DFT results

r2SCAN+rVV10 gives CoRe2O8 (P-3m1) a formation energy from the elements of -1.58 eV atom⁻¹. PET-OMAD-S (machine-learned potential) predicts that Cd2Hg2Mg3Zn3Se10 (Pm) has a formation energy from the elements of -0.70 eV atom⁻¹. SevenNet-0 (machine-learned potential) gives rhombohedral silver fulminate (AgNCO) (remark: doubtful: it relaxed to a cell whose proportions differ from the given one's by over 8%) a formation energy from the elements of 0.26 eV atom⁻¹. WC gives CsInBiH (P3m1) (remark: doubtful: it includes the strain energy of another functional's geometry) a formation energy from the elements of -0.25 eV atom⁻¹. rev-vdW-DF2 gives an ultrathin sheet of InSbSe (Cm) (1 monolayer) a formation energy from the elements of -0.20 eV atom⁻¹. MACE-MPA-0 (machine-learned potential) predicts that ordered Sn0.5Ge0.5TaO3 (C2) has a formation energy from the elements of -2.25 eV atom⁻¹. HSE06 predicts that MgZnCdS2Se (Cc) has a formation energy from the elements of -1.06 eV atom⁻¹. r2SCAN predicts that RhNi3 (P63/mmc) has a formation energy from the elements of 0.02 eV atom⁻¹. PET-OMat-S (machine-learned potential) predicts that ZnGa2S2Se2 (P1) has a formation energy from the elements of -0.68 eV atom⁻¹. r2SCAN predicts that Ti2PdCu2 (P4/nmm) has a formation energy from the elements of -0.33 eV atom⁻¹. PBEsol gives Bi3SbV4O16 (P2) a formation energy from the elements of -1.94 eV atom⁻¹. MACE-MPA-0 (machine-learned potential) predicts that Y3LuS3O4 (Amm2) has a formation energy from the elements of -2.96 eV atom⁻¹. MACE-MPA-0 (machine-learned potential) gives Ca2Sr6NiPd (Amm2) a formation energy from the elements of -0.15 eV atom⁻¹. r2SCAN+D3(BJ) gives an ultrathin sheet of ScBiSb2Se6 (Cm) (1 monolayer) a formation energy from the elements of -0.67 eV atom⁻¹. MACE-MPA-0 (machine-learned potential) predicts that TiCrP8 (C2) has a formation energy from the elements of -0.37 eV atom⁻¹. r2SCAN predicts that Mn2CoNi12 (C2/m) has a formation energy from the elements of -0.02 eV atom⁻¹. r2SCAN gives YNbAsO (P4/nmm) a formation energy from the elements of -2.13 eV atom⁻¹. PBEsol predicts that PtAuGa2 (Pmc21) has a formation energy from the elements of -0.47 eV atom⁻¹. SCAN+rVV10 gives KInI3 (R3) (remark: doubtful: it includes the strain energy of another functional's geometry) a formation energy from the elements of -1.17 eV atom⁻¹. r2SCAN+SOC predicts that Ta4Nb3W3 (Amm2) (remark: doubtful: it includes the strain energy of another functional's geometry) has a formation energy from the elements of -0.04 eV atom⁻¹. r2SCAN predicts that GaGe3C3N (Pm) has a formation energy from the elements of 0.11 eV atom⁻¹. rev-vdW-DF2 predicts that a sheet of TaSe2H (R3m) (1 layer) has a formation energy from the elements of -0.70 eV atom⁻¹. LDA gives Ca2PtO4 (Pbam) (remark: doubtful: it includes the strain energy of another functional's geometry) a formation energy from the elements of -2.41 eV atom⁻¹. PBEsol predicts that BiGaTeO6 (P312) has a formation energy from the elements of -1.42 eV atom⁻¹. HSE06 gives Mg5STeSe3 (Cm) a formation energy from the elements of -1.35 eV atom⁻¹. PBEsol predicts that RbPtO6I (P312) has a formation energy from the elements of -0.82 eV atom⁻¹. PBEsol gives ordered Ga0.6Al0.4P (C2) a formation energy from the elements of -0.47 eV atom⁻¹. r2SCAN+D3(BJ) predicts that HfTaSSe3 (Pm) has a formation energy from the elements of -1.29 eV atom⁻¹. PBEsol gives IrGeP (Pmn21) a formation energy from the elements of -0.54 eV atom⁻¹. PBEsol gives Fe8Pt (I4/mmm) a formation energy from the elements of -0.01 eV atom⁻¹. r2SCAN+rVV10 predicts that Rb2Pt3S4 (Fmmm) has a formation energy from the elements of -0.88 eV atom⁻¹. PBEsol gives SnPb3 (I-42d) a formation energy from the elements of 0.09 eV atom⁻¹.